r2SCAN+rVV10 predicts that MgGa2PbAs4 (I-42m) has a volume of 25.5 Å³/atom.

DFT-r2SCAN predicts that NiBe4Al (F-43m) has a volume of 9.0 Å³/atom.